Calculated properties

formula; space group; case; method; remark; result
tavorite-type FeSO4F; C2/c; N(O) (site 1 of 2), substituted fraction x = 1/16; r2SCAN; not the ground state; "total spin magnetic moment of the cell 19 μ_B; largest atomic spin magnetic moment 4.130 μ_B"
β′-MoO3; P21/c; Cu substituting for Mo (site 2 of 2), 1 in 8; PBEsol; -; "total spin magnetic moment of the cell 3 μ_B; largest atomic spin magnetic moment 1.036 μ_B"
CuCd2GaS4; Cm; neutral Cd-on-Ga antisite, 32-atom cell; PBEsol; doubtful; "total spin magnetic moment of the cell 0.167 μ_B; largest atomic spin magnetic moment 0.041 μ_B"
tantala (Ta2O5); Pmmn; Y(Ta), 12.5% Y doping; r2SCAN; doubtful: the moment doesn't fit the electron count, so bands are partly filled on this k-mesh; "total spin magnetic moment of the cell 0.625 μ_B; largest atomic spin magnetic moment 0.706 μ_B"
Hf3Zr2S4Se6; -; Sb(Hf) (next to 6 Se) in a sheet, substituted fraction x = 1/6; r²SCAN+rVV10; doubtful; "total spin magnetic moment of the cell 0.333 μ_B; largest atomic spin magnetic moment 0.042 μ_B"
4H-germanium; -; W(Ge) (site 2 of 2), substituted fraction x = 1/32; WC; -; "total spin magnetic moment of the cell 1.941 μ_B; largest atomic spin magnetic moment 1.112 μ_B"
Mg2Cd3S3Se2; Cm; N substituting for S (next to 1 Cd and 3 Mg), 1 in 9; r2SCAN; doubtful: the moment doesn't fit the electron count, so bands are partly filled on this k-mesh; "total spin magnetic moment of the cell 0.556 μ_B; largest atomic spin magnetic moment 0.143 μ_B"
Sr5Se4Te; I4/m; As substituting for Se, 1 in 16; PBEsol; -; "total spin magnetic moment of the cell 1 μ_B; largest atomic spin magnetic moment 0.472 μ_B"
kosmochlor (NaCrSi2O6); -; neutral Va(Na), simulation box of 40 atoms; r²SCAN+rVV10; -; "total spin magnetic moment of the cell 11 μ_B; largest atomic spin magnetic moment 2.486 μ_B"
HfZr4Zn3; P4/mmm; vanadium atom occupying a Zr lattice site (next to 4 Hf, 4 Zn and 4 Zr), substituted fraction x = 1/16; PBEsol; doubtful; "total spin magnetic moment of the cell 1.254 μ_B; largest atomic spin magnetic moment 1.087 μ_B"
Ti2Mo2S7Te; P3m1; neutral Mo(Ti) (6-fold site), simulation box of 36 atoms; r²SCAN+D3(BJ); doubtful; "total spin magnetic moment of the cell 3.545 μ_B; largest atomic spin magnetic moment 0.520 μ_B"
Ge2OF4; Cc; neutral F vacancy (site 4 of 4), 28-atom cell; rVV10; doubtful; total spin magnetic moment of the cell 0.500 μ_B